We ran ωB97M-V with measured sublimation enthalpies and rev-vdW-DF2's formation energy of the solid on the reaction 3 Al(C2H5)3(g) + Ni(CH2CHCH2)2(g) → NiAl(s) + 2 Al(CH2CHCH2)(C2H5)2(g) + 5 C2H4(g) + 5/2 H2(g) (remark: this method missed its lab check) and found that its reaction enthalpy ΔH at T = 298 K is 1.34 eV. We ran PBEsol at r2SCAN's lattice on a carbon–fluorine defect pair (C_{O}–F_{O}) in corundum (alumina) (charge -3, C1 symmetry, local vibrational mode: the 2nd highest of 2) (remark: its lab check passed, but had no case like this; may lie within the host's longitudinal optical band) and found that its harmonic vibrational frequency (80-site supercell, single k-point) is 889 1/cm. We ran HSE06 (partly with r2SCAN force constants) + T-matrix on Hf on Mg's site in MgO (Fm-3m) (charge +2) (remark: not checked against measurements; the defect's scattering is probably a little low; a charged defect's resonance can depend on the cell's size) and found that its first (lowest) phonon-scattering resonance frequency, from phase shifts, whether sharp or broad is 4.0 THz. When the etch step (*Ge)GeH3 + HF(g) → *GeH + GeH3F(g) (HF breaking the last Ge-Ge back bond) on hydrogen-terminated germanium (111) with one Ge-H bond per top-layer atom (computational cell spanning 1.25 nm² in the surface plane) is calculated with HSE06-D3(BJ)//r2SCAN+rVV10 (remark: not checked against measurements), the E_ads of the reactant (negative if bound) is -0.15 eV, the ΣE(isolated products) − ΣE(isolated reactants) is 0.32 eV, the adsorbed product complex energy with respect to the isolated reactants is 0.07 eV and the desorption energy E_des of the volatile product is 0.25 eV. When a Mo vacancy (V_Mo) close to the interface between amorphous HfO2 and the underlying monolayer MoS2 (3.0 Å into monolayer MoS2 from interface 1, site bonded to 6 S) is calculated with r2SCAN+rVV10 (remark: one site in one model; includes a wider rearrangement of the stack; the carrier is trapped on other atoms nearby; not converged with the cell's size; the same calculation in HSE06 missed its lab check), the disproportionation energy U_eff for 2 D^q → D^(q+1) + D^(q−1), q = +3 is 0.46 eV, the disproportionation energy U_eff for 2 D^q → D^(q+1) + D^(q−1), q = +2 is 0.10 eV, the disproportionation energy U_eff for 2 D^q → D^(q+1) + D^(q−1), q = +1 is 0.45 eV, the disproportionation energy U_eff for 2 D^q → D^(q+1) + D^(q−1), q = 0 is 0.03 eV and the disproportionation energy U_eff for 2 D^q → D^(q+1) + D^(q−1), q = -1 is 0.02 eV. When the dissociation of adsorbed HCOOH to adsorbed HCOO and H on Rh(111) with 1.9 preadsorbed acetylacetonate ligands per nm² (1.57 nm² cell, acac: acetylacetonate) is calculated with harmonic transition-state theory on rev-vdW-DF2 (remark: this method missed its lab check on clean surfaces' barriers; any barrier to entering the layer is left out), the log10 of the probability of reaction per impinging gas molecule at 300 °C, provided the layer does not block it is 0.0. When the reaction Ru(cymene)(chd)* → Ru(cyclo[CH2CHCHCHCHCH])(cymene)* + H* on Ru(10-15) precovered with 5.9 O per nm² (1.69 nm² cell, chd: 1,3-cyclohexadiene, cymene: p-cymene) is calculated with harmonic transition-state theory on rev-vdW-DF2 (remark: this method missed its lab check on clean surfaces' barriers; the barrier may be far too high, as the path may not begin at the reactant's lowest pose; the layer rearranges into a higher form than its reference, and a lower one may exist; the search may have missed a lower arrangement of the layer; may be too fast, as any rise to the separated fragments isn't counted), the log10 of the probability of reaction per impinging gas molecule at 300 °C, provided the layer does not block it is 0.0. We ran GGA-PBEsol on iridium cluster (n = 4) on a bare monoclinic-phase WO3(001) substrate (before reaction with the surface) (remark: the same calculation in r2SCAN+rVV10 missed its lab check) and found that its relative energy of the upright or heaped isomer with respect to the flat-lying isomer is 0.96 eV. We ran r2SCAN + transition-state theory with a kT/h prefactor on an As dangling bond (backed by one As, one Ga and one In) near the interface of Al2O3 on As-terminated In0.5Ga0.5As(001) (1.3 Å into the In0.5Ga0.5As from interface 1, the upper As-terminated (001) face of In0.5Ga0.5As against Al2O3, total charge 0, reaction: As-H → bare As + H on a nearby anion) (remark: one path at one site in one model; not checked against measurements) and found that its lg(k_f/s⁻¹), ZPE-corrected, at 125 °C is -8.9 and its lg(k_f/s⁻¹), ZPE-corrected, at 400 °C is 0.2. When the band of the Si-O stretch of OH bonded to Si (mixed with the bend of OH bonded to Si; motion of the slab's own bonds; the lower in wavenumber of 2 such; 2 modes per cell) at the reacting site before the step O-MoOCl3* + NH3 → O-MoOCl2(NH2)* + HCl (earlier: MoOCl4 binds at O-H and loses Cl as HCl) on α-cristobalite SiO2(101) with 4.9 single silanols per nm² (1.6 nm² cell) is calculated with rev-vdW-DF2 (remark: such values missed their lab check in r2SCAN+rVV10; less sure, as it couples to atoms that were held), the intensity-weighted band center in the harmonic approximation is 863 1/cm. When interstitial Pd in amorphous Ru72B28 (atom relaxed after insertion at the largest voids, unweighted mean over sites) is calculated with PBEsol on r2SCAN geometries (remark: not checked against measurements; a learned potential made the glass), the incorporation energy with respect to bulk Pd is 1.26 eV and the saddle-point solution energy of the lowest-barrier hop vs. bulk Pd is 3.23 eV. We ran r2SCAN-D4//ωB97X-D3(BJ) on gaseous Hf(iPr)(NMe2)3 (name: tris(dimethylamido)(isopropyl)hafnium) (remark: not checked against measurements; the ion is at best metastable) and found that its adiabatic EA is -0.48 eV and its anion vertical detachment energy is 0.46 eV. When the dissociation of adsorbed CCF3 into adsorbed CCF2 and F on Ir(100) is calculated with harmonic transition-state theory on r2SCAN+rVV10//rev-vdW-DF2 (remark: the same calculation in rev-vdW-DF2 missed its lab check on barriers), the 200 °C forward rate constant, log10(k/s⁻¹) is 1.4, the 300 °C forward rate constant, log10(k/s⁻¹) is 3.4, the 400 °C forward rate constant, log10(k/s⁻¹) is 4.9 and the lg(k_rev/s⁻¹) at 300 °C, site-normalised, unit coverages is 5.0. We ran GGA-PBEsol on N,F-codoped polar orthorhombic HfO2 (Pca2_1) with N on 3.12% and F on 3.12% of the anion sites (mechanically free, Hf32O60N2F2 cell, lowest of the unconstrained pathways found for reversing the polarization of 32 formula units) (remark: not checked against measurements) and found that its polarization switching barrier is 60.9 meV per formula unit. We ran r2SCAN meta-GGA on a Zn atom (bonded to 4 O; 3.68 Å from the defect) at an O vacancy (charge 0; the missing O was bonded to 3 Ga; nearest metals Ga at 1.6 Å, Ga at 1.7 Å, Ga at 2.4 Å, Zn at 3.0 Å and Zn at 3.4 Å) in non-crystalline Ga-Zn oxide of metal composition Ga:Zn = 1:1 (remark: such values missed their lab check; a learned potential made the glass; the sign means little, as η is near 1) and found that its ⁶⁷Zn NMR quadrupolar coupling parameter C_Q is 28.4 MHz and its EFG tensor asymmetry is 0.95. When a gold–selenium defect pair (Au_{Si}–Se_{Si}) in Si (silicon) (charge +2, spin 1/2, about Cs symmetry, nucleus: Si with 4 Si at 2.35 to 2.36 Å, 3.74 Å from the atom with the most spin) is calculated with HSE06 hybrid DFT (remark: the isotropic part lacks core polarization), the weakest principal silicon-29 hyperfine coupling is -6.48 MHz, the ²⁹Si A-tensor principal component of second-largest magnitude is -6.68 MHz and the largest-magnitude principal value of the ²⁹Si hyperfine tensor is -16.7 MHz. We ran HSE06 ΔSCF on r2SCAN+rVV10 geometries on a C atom (in C10H29N5Ta; bonded to 3 H and N; C-N 1.51 Å; one of 2 alike) of reacted Ta(NMe2)5 (split into C8H23N4Ta (on N and Si), H (on N) and C2H6N (on Si)) on bare β-Si3N4 (0001) surface (surface coverage 0.67 nm⁻²) (remark: not checked against measurements; the surface is metastable, as it has a lower form; other products may be lower) and found that its C 1s binding energy shift with respect to C bonded to 3 H and N in gaseous pentakis(dimethylamido)tantalum is -0.30 eV. We ran DD-PBE0 on HSE06 geometries on ruthenium on the gallium site (Ru_{Ga}) in GaN (gallium nitride) (charge 0, spin 1/2, about Cs symmetry, nucleus: Ga with 4 N at 1.93 to 1.96 Å, 6.39 Å from the atom with the most spin, mean of 2 alike) and found that its ⁶⁹Ga quadrupole coupling constant is 3.75 MHz and its Voronoi spin population of the atom is 0.002 electrons. When an In atom (bonded to 5 O and 1 H; to 5 O without the defect; 1.89 Å from the defect) at an O vacancy with one H 3.2 Å away (charge -1; as H on metal; the missing O was bonded to 4 In; the metals nearest to the vacant site are In at 1.8 Å, In at 1.8 Å, In at 2.4 Å, In at 3.8 Å and In at 3.8 Å) in non-crystalline In-Ga oxide of metal composition In:Ga = 3:1 is calculated with HSE06 on r2SCAN geometries (remark: such values missed their lab check, which had only other elements; a learned potential made the glass; metals trap two of the electrons, and in HSE06 such forms are almost never as stable as charge +1), the ¹¹⁵In nuclear quadrupole coupling constant (C_Q) is -201 MHz. When the Ga2Se3 analogue of monolayer α-In2Se3 (at +2% biaxial strain, in a form with both metals fourfold, on the polar form's lattice) is calculated with DFT-LDA (remark: not checked against measurements), the total energy referenced to the polar state is 64.95 meV per 5-atom cell. We ran DFT-LDA on two GaSe-type Ga2SSe layers, Se-Ga-Ga-S (from the bottom) on S-Ga-Ga-Se (from the bottom), AbbA BccB stacked (sites labeled bottom to top, uppercase for anions and lowercase for cations) (remark: not checked against measurements) and found that its theoretical bandgap energy is 1.78 eV. When vacancy-mediated tin diffusion in V2N (divanadium nitride) (P-31m) (V-site substitutional–vacancy pair, vacancy also on the V site) is calculated with RPBE on r2SCAN geometries (remark: not checked against measurements; the host rearranges differently round the pair and the lone vacancy), the vacancy–solute binding energy, positive for attraction is 1.35 eV. When a calcium–sulfur defect pair (Ca_{Hf}–S_{O}) in baddeleyite-type hafnium oxide (charge +1, spin 1/2, on the O site with 3 Hf at a mean 2.08 Å, about C1 symmetry, nucleus: O with 3 Hf at 2.04 to 2.13 Å, 2.62 Å from the atom with the most spin) is calculated with HSE06 hybrid DFT (remark: this charge is never the stable one), the ¹⁷O HFC principal value A_ii (lowest in magnitude) is -5.54 MHz, the ¹⁷O A-tensor eigenvalue of intermediate magnitude is -5.63 MHz, the ¹⁷O principal hyperfine coupling constant (largest in magnitude) is -22.8 MHz and the core spin-polarisation contribution to A_iso(¹⁷O) is 4.39 MHz. When COOH adsorbed on Mo(110) precovered with 2.7 N(CH3)2 per nm² (1.12 nm² cell) is calculated with rev-vdW-DF2, the closest O(ads)–Mo(surf) contact is 2.20 Å, the closest C(ads)–Mo(surf) contact is 2.10 Å, the longest oxygen-carbon bond length in the adsorbate is 1.37 Å and the d_O–H of the adsorbed species is 0.98 Å.